Calculated properties

Task: estimate the LDA result for Pb2CGe(11-20) (space group R3m, #160) (film thickness 6.6 Å) (remark: doubtful).
Answer: electronic DOS in a window of about ±0.2 eV centered on the Fermi energy 0.414 states/eV per atom

Task: estimate the PBEsol result for Ta4SeS(1 1 0) (space group P4mm, #99) (film thickness 9.4 Å).
Answer: electronic DOS in a window of about ±0.2 eV centered on the Fermi energy 0.568 states/eV per atom

Q: What does PBE give for ZrTiN2(1 1 0) (space group P4/mmm, #123) (film thickness 6.6 Å)?
A: The electronic DOS in a window of about ±0.2 eV centered on the Fermi energy is 0.437 states/eV per atom.

Q: What does PBE give for hcp Pb(0001) (space group P6_3/mmc, #194) (film thickness 17.9 Å)?
A: The electronic DOS in a window of about ±0.2 eV centered on the Fermi energy is 0.533 states/eV per atom.

Q: What does AM05 give for a (100)-oriented film of VO2 (approx. thickness 9 Å, S instead of the outermost O)?
A: The electronic DOS in a window of about ±0.2 eV centered on the Fermi energy is 0.426 states/eV per atom, the spin polarization near the Fermi level is 71.98 % and the maximum local spin moment is 1.363 μB.

Q: What does PBE give for WMo(0 1 0) (space group Cmmm, #65) (film thickness 11.2 Å)?
A: The electronic DOS in a window of about ±0.2 eV centered on the Fermi energy is 0.766 states/eV per atom.

Task: estimate the vdW-DF-C09 result for Zr2NiZnAl2(0 1 0) (space group C2/m, #12) (film thickness 7.6 Å).
Answer: electronic DOS in a window of about ±0.2 eV centered on the Fermi energy 0.913 states/eV per atom

Q: What does PBE give for the (100) surface of WGe2 (space group I4/mmm) (5.0 Å film)?
A: The electronic DOS in a window of about ±0.2 eV centered on the Fermi energy is 0.490 states/eV per atom.

Q: What does PBE give for a (001)-oriented film of Au (approx. thickness 10 Å, Cu instead of the outermost Au)?
A: The electronic DOS in a window of about ±0.2 eV centered on the Fermi energy is 0.313 states/eV per atom.

Task: estimate the PBEsol result for a (11-20)-oriented film of SrGaAl (approx. thickness 11 Å, In instead of the outermost Al).
Answer: electronic DOS in a window of about ±0.2 eV centered on the Fermi energy 0.799 states/eV per atom

Q: What does PBEsol give for AuCu3-type ScIn3(1 1 1) (space group Pm-3m, #221) (film thickness 12.9 Å)?
A: The electronic DOS in a window of about ±0.2 eV centered on the Fermi energy is 0.552 states/eV per atom.

Task: estimate the LDA result for a freestanding sheet of TaPbPCl (space group P3m1, #156) (1 layer thick) (remark: doubtful).
Answer: electronic DOS in a window of about ±0.2 eV centered on the Fermi energy 0.352 states/eV per atom

Task: estimate the PBEsol result for Si3CGe2(11-20) (space group P3m1, #156) (film thickness 5.5 Å).
Answer: electronic DOS in a window of about ±0.2 eV centered on the Fermi energy 0.422 states/eV per atom

Q: What does LDA give for Mn2CoNi (space group P4/mmm, #123)?
A: The electronic DOS in a window of about ±0.2 eV centered on the Fermi energy is 1.109 states/eV per atom, the average Fermi velocity is 2.360 10⁵ m/s, the spin polarization near the Fermi level is 29.90 % and the maximum local spin moment is 3.002 μB.

Q: What does PBEsol give for TiTaC2 (space group R-3m, #166)?
A: The electronic DOS in a window of about ±0.2 eV centered on the Fermi energy is 0.295 states/eV per atom and the average Fermi velocity is 6.769 10⁵ m/s.

Q: What does PBE give for rock salt ZrC(0 0 1) (space group Fm-3m, #225) (film thickness 14.0 Å)?
A: The electronic DOS in a window of about ±0.2 eV centered on the Fermi energy is 0.132 states/eV per atom.